Cu adatom on Ti(0001) by transition-state theory on RPBE with PBEsol's prefactor (remark: the same calculation in r2SCAN+rVV10 missed its lab check on barriers; only a scale, as the barrier is under 3 kT) → adatom hop rate per path along the easy diffusion direction at 25 °C 8.7e+11 s⁻¹, adatom hop rate per path along the easy diffusion direction at 100 °C 1e+12 s⁻¹, adatom hop rate per path along the easy diffusion direction at 250 °C 1.3e+12 s⁻¹, adatom hop rate per path along the easy diffusion direction at 400 °C 1.5e+12 s⁻¹
single cobalt adatom on Cu(111) whose surface layer is a quarter In by transition-state theory on PBEsol with r2SCAN+rVV10's prefactor (remark: not checked against measurements; the added element's arrangement is assumed) → adatom hop rate per path along the easy diffusion direction at 25 °C 570 s⁻¹, adatom hop rate per path along the easy diffusion direction at 100 °C 52000 s⁻¹, adatom hop rate per path along the easy diffusion direction at 250 °C 8.8e+06 s⁻¹, adatom hop rate per path along the easy diffusion direction at 400 °C 1.5e+08 s⁻¹
a single Cu adatom on Mo(110) with Cu in a quarter of its top layer by transition-state theory on PBEsol with r2SCAN+rVV10's prefactor (remark: not checked against measurements; the added element's arrangement is assumed) → adatom hop rate per path along the easy diffusion direction at 25 °C 240000 s⁻¹, adatom hop rate per path along the easy diffusion direction at 100 °C 6.2e+06 s⁻¹, adatom hop rate per path along the easy diffusion direction at 250 °C 2.6e+08 s⁻¹, adatom hop rate per path along the easy diffusion direction at 400 °C 2e+09 s⁻¹
a single Cu adatom on monolayer 1T-HfS2 by transition-state theory on r2SCAN+rVV10 (remark: this method missed its lab check on barriers; may depend on the cell and k-mesh) → adatom hop rate per path along the easy diffusion direction at 25 °C 5100 s⁻¹, adatom hop rate per path along the easy diffusion direction at 100 °C 300000 s⁻¹, adatom hop rate per path along the easy diffusion direction at 250 °C 3.1e+07 s⁻¹, adatom hop rate per path along the easy diffusion direction at 400 °C 4.1e+08 s⁻¹
single adatom of Au on a one-layer-thick MoS2 sheet by transition-state theory on PBEsol (remark: the same calculation in r2SCAN+rVV10 missed its lab check on barriers; the prefactor is assumed, and may be tenfold off; only a scale, as the barrier is under 3 kT) → adatom hop rate per path along the easy diffusion direction at 25 °C 2.3e+12 s⁻¹, adatom hop rate per path along the easy diffusion direction at 100 °C 3.6e+12 s⁻¹, adatom hop rate per path along the easy diffusion direction at 250 °C 6.3e+12 s⁻¹, adatom hop rate per path along the easy diffusion direction at 400 °C 9.1e+12 s⁻¹
Cu adatom on pseudomorphic 2 ML Ni/Co(0001) by transition-state theory on r2SCAN+rVV10 with RPBE's prefactor (remark: not checked against measurements; the added element's arrangement is assumed) → adatom hop rate per path along the easy diffusion direction at 25 °C 6.6e+10 s⁻¹
single Co adatom on monolayer h-BN by transition-state theory on rev-vdW-DF2 with r2SCAN+rVV10's prefactor (remark: the same calculation in r2SCAN+rVV10 missed its lab check on barriers) → adatom hop rate per path along the easy diffusion direction at 25 °C 4e+10 s⁻¹, adatom hop rate per path along the easy diffusion direction at 100 °C 1e+11 s⁻¹
single adatom of Mo on a one-layer-thick WS2 sheet by transition-state theory on PBEsol with r2SCAN+rVV10's prefactor (remark: the same calculation in r2SCAN+rVV10 missed its lab check on barriers; assumes that the spin changes freely along the path; functionals disagree on its spin) → adatom hop rate per path along the easy diffusion direction at 25 °C 44 s⁻¹, adatom hop rate per path along the easy diffusion direction at 100 °C 6100 s⁻¹, adatom hop rate per path along the easy diffusion direction at 250 °C 1.7e+06 s⁻¹, adatom hop rate per path along the easy diffusion direction at 400 °C 3.8e+07 s⁻¹
one Mo adatom on 0.25 ML S/Ru(0001) by transition-state theory on r2SCAN+rVV10 (remark: not checked against measurements; the added element's arrangement is assumed; the prefactor is assumed, and may be tenfold off) → adatom hop rate per path along the easy diffusion direction at 25 °C 0.00071 s⁻¹, adatom hop rate per path along the easy diffusion direction at 100 °C 1.4 s⁻¹, adatom hop rate per path along the easy diffusion direction at 250 °C 9000 s⁻¹, adatom hop rate per path along the easy diffusion direction at 400 °C 1.2e+06 s⁻¹
Ru monomer on bare TiC(100) by transition-state theory on rev-vdW-DF2 with r2SCAN+rVV10's prefactor (remark: the same calculation in r2SCAN+rVV10 missed its lab check on barriers) → adatom hop rate per path along the easy diffusion direction at 25 °C 83000 s⁻¹, adatom hop rate per path along the easy diffusion direction at 100 °C 3.1e+06 s⁻¹, adatom hop rate per path along the easy diffusion direction at 250 °C 2e+08 s⁻¹, adatom hop rate per path along the easy diffusion direction at 400 °C 2e+09 s⁻¹
single ruthenium adatom on Ta(110) whose surface layer is a quarter Si by transition-state theory on PBEsol with r2SCAN+rVV10's prefactor (remark: not checked against measurements; the added element's arrangement is assumed) → adatom hop rate per path along the easy diffusion direction at 25 °C 7.2e-14 s⁻¹, adatom hop rate per path along the easy diffusion direction at 100 °C 1.1e-08 s⁻¹, adatom hop rate per path along the easy diffusion direction at 250 °C 0.0086 s⁻¹, adatom hop rate per path along the easy diffusion direction at 400 °C 16 s⁻¹
a single Cu adatom on W(100) by transition-state theory on r2SCAN+rVV10 (remark: this method missed its lab check on barriers; the slab's magnetism may be an artefact) → adatom hop rate per path along the easy diffusion direction at 25 °C 0.51 s⁻¹, adatom hop rate per path along the easy diffusion direction at 100 °C 190 s⁻¹, adatom hop rate per path along the easy diffusion direction at 250 °C 170000 s⁻¹, adatom hop rate per path along the easy diffusion direction at 400 °C 7.3e+06 s⁻¹
a single Mg adatom on bare tetragonal W2N(001), of the β-Mo2N type by transition-state theory on r2SCAN+rVV10 with rev-vdW-DF2's prefactor (remark: this method missed its lab check on barriers; the program warned about an electronic state; the slab's magnetism may be an artefact; the surface is metastable, as it has a lower form) → adatom hop rate per path along the easy diffusion direction at 25 °C 1400 s⁻¹, adatom hop rate per path along the easy diffusion direction at 100 °C 120000 s⁻¹, adatom hop rate per path along the easy diffusion direction at 250 °C 1.9e+07 s⁻¹, adatom hop rate per path along the easy diffusion direction at 400 °C 3.2e+08 s⁻¹
lone Ni adatom on the bare (010) face of NiSi (space group No. 62 in the Pnma setting, b shortest) by transition-state theory on rev-vdW-DF2 with r2SCAN+rVV10's prefactor (remark: the same calculation in r2SCAN+rVV10 missed its lab check on barriers; the thin slab distorts; the surface is metastable, as it has a lower form) → adatom hop rate per path along the easy diffusion direction at 25 °C 1.9e-05 s⁻¹, adatom hop rate per path along the easy diffusion direction at 100 °C 0.062 s⁻¹, adatom hop rate per path along the easy diffusion direction at 250 °C 630 s⁻¹, adatom hop rate per path along the easy diffusion direction at 400 °C 110000 s⁻¹
one Rh ad-atom on Rh(111), θ_Cl = 1/4 by transition-state theory on r2SCAN+rVV10 (remark: not checked against measurements; the program warned about an electronic state; the slab's magnetism may be an artefact; the added element's arrangement is assumed; the prefactor is assumed, and may be tenfold off) → adatom hop rate per path along the easy diffusion direction at 25 °C 36000 s⁻¹, adatom hop rate per path along the easy diffusion direction at 100 °C 2.1e+06 s⁻¹, adatom hop rate per path along the easy diffusion direction at 250 °C 2.2e+08 s⁻¹, adatom hop rate per path along the easy diffusion direction at 400 °C 3.2e+09 s⁻¹
a single Co adatom on Pd(111) by transition-state theory on r2SCAN+rVV10 with PBEsol's prefactor (remark: this method missed its lab check on barriers; the slab's magnetism may be an artefact) → adatom hop rate per path along the easy diffusion direction at 25 °C 2.7e+10 s⁻¹, adatom hop rate per path along the easy diffusion direction at 100 °C 7e+10 s⁻¹
Mo adatom on Ir(100) by transition-state theory on RPBE with r2SCAN+rVV10's prefactor (remark: the same calculation in r2SCAN+rVV10 missed its lab check on barriers) → adatom hop rate per path along the easy diffusion direction at 25 °C 2.6e-09 s⁻¹, adatom hop rate per path along the easy diffusion direction at 100 °C 4.6e-05 s⁻¹, adatom hop rate per path along the easy diffusion direction at 250 °C 3.2 s⁻¹, adatom hop rate per path along the easy diffusion direction at 400 °C 1600 s⁻¹
adsorbed Pt monomer on clean θ-TaN(0001) (Ta-terminated) by transition-state theory on rev-vdW-DF2 (remark: the same calculation in r2SCAN+rVV10 missed its lab check on barriers) → adatom hop rate per path along the easy diffusion direction at 25 °C 960 s⁻¹, adatom hop rate per path along the easy diffusion direction at 100 °C 72000 s⁻¹, adatom hop rate per path along the easy diffusion direction at 250 °C 9.9e+06 s⁻¹, adatom hop rate per path along the easy diffusion direction at 400 °C 1.5e+08 s⁻¹
isolated Pt adatom on H-covered Si(111) (H bound 1:1 to the top-layer Si atoms) by transition-state theory on PBEsol with r2SCAN+rVV10's prefactor (remark: the same calculation in r2SCAN+rVV10 missed its lab check on barriers; it lies within the top layers, so is no ordinary adatom) → adatom hop rate per path along the easy diffusion direction at 25 °C 0.0045 s⁻¹, adatom hop rate per path along the easy diffusion direction at 100 °C 3.8 s⁻¹, adatom hop rate per path along the easy diffusion direction at 250 °C 8200 s⁻¹, adatom hop rate per path along the easy diffusion direction at 400 °C 580000 s⁻¹
a single Ru adatom on Ag(111) by transition-state theory on PBEsol with r2SCAN+rVV10's prefactor (remark: the same calculation in r2SCAN+rVV10 missed its lab check on barriers; only a scale, as the barrier is under 3 kT) → adatom hop rate per path along the easy diffusion direction at 25 °C 4.4e+11 s⁻¹, adatom hop rate per path along the easy diffusion direction at 100 °C 5.8e+11 s⁻¹, adatom hop rate per path along the easy diffusion direction at 250 °C 7.8e+11 s⁻¹, adatom hop rate per path along the easy diffusion direction at 400 °C 9.2e+11 s⁻¹
single Zn adatom on bare α-quartz SiO2(0001), closed by siloxane bridges by transition-state theory on PBEsol (remark: the same calculation in r2SCAN+rVV10 missed its lab check on barriers; the prefactor is assumed, and may be tenfold off; only a scale, as the barrier is under 3 kT) → adatom hop rate per path along the easy diffusion direction at 25 °C 5.5e+12 s⁻¹, adatom hop rate per path along the easy diffusion direction at 100 °C 7.1e+12 s⁻¹, adatom hop rate per path along the easy diffusion direction at 250 °C 1e+13 s⁻¹, adatom hop rate per path along the easy diffusion direction at 400 °C 1.3e+13 s⁻¹